compound; space group; theory; mean atomic volume [Å³/atom]
V3BN; Cmcm; r2SCAN; 9.9